DFT results

* Ca2CoO3 [C2/m]: rigid-ion Morse (force field) (remark: not the ground state) Debye temperature ΘD from the average sound velocity 569.6 K
* GeSb4STe6 [P-3m1]: HSE06 calculated band gap Eg 0.5 eV
* Fe5Si [P-62m]: vdW-DF-C09 density of states N(E) averaged over approximately EF ± 0.2 eV 1.125 states/eV per atom, spin polarization near the Fermi level 13.20 %, highest spin magnetic moment among all atomic sites 0.929 μB
* Sn2P3O10 [Cm]: GGA-PBEsol atomic volume 13 A^3/atom
* Rb4PtAs2 [R-3m]: GGA-PBEsol calculated band gap Eg 0.0 eV
* Al5PAs3Sb [Imm2], on the lattice of Ga5PAs3Sb: rev-vdW-DF2 calculated min. direct gap 1.183 eV
* Y2GeC [P63/mmc]: GGA-PBEsol density of states N(E) averaged over approximately EF ± 0.2 eV 0.270 states/eV per atom, shear modulus (VRH average) 58.32 GPa, E_VRH 143.7 GPa, stiffness matrix element C11 165.0 GPa, stiffness matrix element C12 56.34 GPa, stiffness matrix element C13 44.75 GPa
* MgMnPd2 [R-3m]: HSE12s density of states N(E) averaged over approximately EF ± 0.4 eV 0.327 states/eV per atom, highest spin magnetic moment among all atomic sites 4.637 μB